DFT results

| Formula | Case | Functional | Remark | Result |
|---|---|---|---|---|
| the reaction SiI2OCH3* → SiIOCH3* + I* on Si-terminated NbSi2(10-12) | - | rev-vdW-DF2 | not checked against measurements; the surface itself rearranges | reaction energy for separately adsorbed reactants and products -0.41 eV |
| pristine Mo(110) | ordered monolayer of the amine C12H27N (R-NH2 → RNH2*, R = dodecyl), 4.09 molecules/nm², 2 per cell | rev-vdW-DF2 | - | tail gauche bond count 0 per cell; mean number of adsorbate–substrate bonds 1 per molecule; average distance from the adsorbate's N to the surface Mo atoms it is bonded to 2.33 Å |